HSE12s+SOC predicts that CaMg (Pm-3m) has a cell volume per atom of 32.0 Å³/atom.